Computed values

PBEsol ΔSCF on r²SCAN geometries run on α-aluminium oxide, substitutional carbon impurity at the aluminum site, charge +1, atom: Al with 6 O at 1.79 to 2.26 Å, 3.1 Å from the defect (remark: such values missed their lab check, which had only other elements) finished: Al 2p core-level shift relative to the perfect crystal = 0.65 eV
HSE06 ΔSCF run on amorphous Al2O3 with an amorphous ZrO2 overlayer, Al atom (bonded to 5 O at 1.82 to 1.97 Å; 1.6 Å from the defect's centre; 0.1 Å into the amorphous ZrO2 from the interface) at an O vacancy (charge +1; spin moment 1 μB; 1.7 Å into the amorphous ZrO2 from the interface) in a stack (remark: atoms' shifts narrowly missed their lab check; one small model of the interface; the mean of any spin-split line; includes a wider rearrangement of the stack; the carrier is trapped on other atoms nearby; the frozen core made Al's shifts 12% off in test molecules) finished: Al 2p binding energy shift with respect to the same atom without the defect = -0.10 eV
PBEsol ΔSCF on r²SCAN geometries run on 2H-aluminium nitride, substitutional iridium impurity at the aluminum site, charge +2, atom: Al with 4 N at 1.86 to 1.95 Å, 3.0 Å from the defect (remark: such values missed their lab check, which had only other elements) finished: Al 2p core-level shift relative to the perfect crystal = 1.00 eV
PBEsol ΔSCF on HSE06 geometries run on Al2O3/Al0.25Ga0.75N(0001), Al atom (bonded to 3 N at 1.86 Å; 2.0 Å from the defect's centre; 6.0 Å into the Al0.25Ga0.75N from the interface at the Ga face (0001) of Al0.25Ga0.75N) at an N vacancy (charge +1; 6.1 Å into the Al0.25Ga0.75N from the interface at the N face (000-1) of Al0.25Ga0.75N) in a stack (remark: atoms' shifts narrowly missed their lab check; one small model of the interface; the glass has partly ordered; the frozen core made Al's shifts 12% off in test molecules) finished: Al 2p binding energy shift referenced to the average in the interior of defect-free Al0.25Ga0.75N = 0.74 eV, initial-state component of the Al 2p binding-energy shift, referenced to the average peak position inside the pristine Al0.25Ga0.75N = 1.08 eV, screening part of ΔBE(Al 2p) vs. avg. BE inside defect-free Al0.25Ga0.75N = -0.34 eV
r²SCAN ΔSCF run on monoclinic HfO2(001) film with Ti3AlC(001) top and bottom electrodes, Al atom (bonded to 12 Ti at 2.82 to 3.06 Å; 4.1 Å into the electrode from the electrode's outer plane) in a stack (remark: atoms' shifts narrowly missed their lab check; one small model of the interface; the stack's own moments are left out; the frozen core made Al's shifts 12% off in test molecules) finished: Al 2p chemical shift from the mean binding energy in the electrode interior = 0.07 eV
PBEsol ΔSCF on HSE06 geometries run on Al2O3 on the As-terminated (001) face of In0.5Ga0.5As, Al atom (bonded to 5 O at 1.76 to 2.17 Å; 5.2 Å into the amorphous Al2O3 from the interface) in a stack (remark: atoms' shifts narrowly missed their lab check; one small model of the interface; the alloy is an ordered stand-in; the frozen core made Al's shifts 12% off in test molecules) finished: Al 2p CLS vs. mean BE inside a-Al2O3 = -0.02 eV, initial-state Al 2p CLS (vs. a-Al2O3 interior average) = -0.06 eV, final-state (relaxation) component of the Al 2p chemical shift referenced to the mean peak position inside the amorphous Al2O3 = 0.04 eV
HSE06 ΔSCF run on amorphous SiO2 with an amorphous Al2O3 overlayer, Al atom (bonded to 5 O at 1.79 to 1.99 Å; 5.6 Å into the amorphous Al2O3 from the interface) in a stack (remark: atoms' shifts narrowly missed their lab check; one small model of the interface; the frozen core made Al's shifts 12% off in test molecules) finished: Al 2p CLS vs. mean BE inside a-Al2O3 = 0.16 eV
r²SCAN ΔSCF on HSE06 geometries run on Al2O3/GaN(0001), Al atom (bonded to 5 O at 1.82 to 1.93 Å; 2.3 Å from the defect's centre; 4.2 Å into the amorphous Al2O3 from the interface at the N face (000-1) of GaN) at interstitial H (charge +1; 3.5 Å into the amorphous Al2O3 from the interface at the N face (000-1) of GaN) in a stack (remark: atoms' shifts narrowly missed their lab check; one small model of the interface; the glass has partly ordered; includes a wider rearrangement of the stack; the frozen core made Al's shifts 12% off in test molecules) finished: Al 2p CLS vs. mean BE inside defect-free a-Al2O3 = 0.77 eV